Zr on Si's site next to a vacancy of O in alpha-quartz SiO2 (P3221) (charge +1, spin 1/2, about C1 symmetry, nucleus: Zr with 3 O at 1.89 Å, part of the defect, 3.03 Å from the atom with the most spin) was studied in r²SCAN on HSE06 geometries (remark: this charge is never the stable one; the isotropic part lacks core polarization; in a test radical the isotropic part was over 25% off the all-electron value), where its axial hyperfine parameter b of ⁹¹Zr (defined by A∥ = a + 2b) equals -23.4 MHz.
an unsupported 6-cation-layer slab model of the brookite TiO2 (001) surface (reference cell for hkl: 9.2 × 5.4 × 5.1 Å, adsorbate loading per face: 2 NH3 per 50 Å²) was studied in r²SCAN on r²SCAN+rVV10 geometries (remark: not checked against measurements), where its surface energy γ (mean of both faces, relative to the crystal and free NH3 at 0 K) equals 0.5 J/m² and its [E(slab + n NH3) − E(bare slab) − n E(NH3)]/n equals -1.027 eV.
Within r²SCAN+rVV10, the reaction Si-CH3 + H2 → Si-H + CH4 of one molecule with one Si-CH3 bond in amorphous organosilicate dielectric (SiCOH) containing one -CH3 group per silicon atom (simulated as Si22C22O33H66) (representative scissile bond of 1.85 Å, attacked Si center bearing 3 O and 1 C, departing C bearing 3 H and 1 Si, angled 110°, 111° and 112° from that bond) (remark: this method missed its lab check on reaction energies; the glass is a bond-switching model) is found to have a ΔG_rxn (25 °C, gas-phase byproduct, each gas at 1 bar) of 0.02 eV, a ΔG_rxn (400 °C, gas-phase byproduct, each gas at 1 bar) of -0.02 eV and a ΔG_rxn (900 °C, gas-phase byproduct, each gas at 1 bar) of -0.02 eV.
Within HSE06 on r²SCAN geometries, an O atom (bonded to 1 In, 1 Ga and 1 Zn; 3.28 Å from the defect) at an O vacancy (charge +2; the missing O was bonded to 3 In and 1 Zn; nearest metals In at 2.1 Å, Zn at 2.2 Å, In at 2.4 Å, In at 2.9 Å and Ga at 3.0 Å) in InGaZnO4 in the amorphous phase (remark: such values missed their lab check; a learned potential made the glass) is found to have a ¹⁷O C_Q of 5.35 MHz.
Within HSE06 ΔSCF, an N atom (bonded to 3 Si at 1.67 to 1.80 Å; 4.6 Å into the amorphous Si2N2O from the interface) in a stack of Si2N2O on Si(001) (remark: atoms' shifts narrowly missed their lab check; one small model of the interface) is found to have a N 1s binding energy shift relative to the average inside the amorphous Si2N2O of 0.39 eV.
Within r²SCAN on r²SCAN+rVV10 geometries, a surface Ir atom (bonded to H and 9 Ir; 0.1 Å above the adsorbate-free surface's top heavy atom) beside reacted HCl (split into Cl (on Ir) and H (on Ir)) on adsorbate-free Ir(111) (surface coverage 0.98 nm⁻²) (remark: other products may be lower) is found to have a Bader atomic charge q(Ir) in the electronic ground state of -0.03 e and a Bader charge of Ir with the core hole (hole charge included) of -0.22 e.
Within r²SCAN+rVV10, initially bare RuAl(110), after adsorbing 1.0 Cl per nm² (1.00 nm² cell) (remark: r2SCAN+rVV10's magnetism here may be an artefact) is found to have a mean QTAIM (Bader) atomic charge in the starting surface, surface Ru subsequently bonded to 1 added Cl of -1.83 e, a final-state mean Bader charge of surface ruthenium bonded to 1 added Cl of -1.56 e, a mean interatomic distance, prior to modification, along the Ru–Al back bonds that stay intact, for surface Ru binding 1 added Cl of 2.577 angstrom and a mean bond distance from surface Ru carrying 1 added Cl to its back-bonded Al neighbours, intact bonds, after modification of 2.607 angstrom.
MoO2Cl2 adsorbed on a full inhibitor layer of aniline (bound by aniline → C6H6N* + ½ H2; 2.0 per nm²) on bare W(110) (1.48 nm² cell) was studied in r²SCAN+rVV10, where its shortest distance from the molecule's O to the surface's W equals 2.02 angstrom, its shortest distance from the molecule's Mo to the surface's W equals 2.61 angstrom, its height of the precursor Mo atom above the topmost heavy atom of the undisturbed layer equals -0.1 angstrom and its adsorbate net charge from Bader analysis equals -1.93 e.